First-principles data

Q: What does PBE give for GeB2O5 [P-421m]?
A: The mean atomic volume is 17.6 Å³/atom.

Q: What does PBE give for Cu4FeS5 [P2]?
A: The mean atomic volume is 17.7 Å³/atom.